DFT results

Calculations on tetragonal Ba2Pd3Sb4Zn (P-4m2) with r²SCAN+rVV10 yield a resistivity × MFP, worst axis of 55.1 ×10⁻¹⁶ Ω m².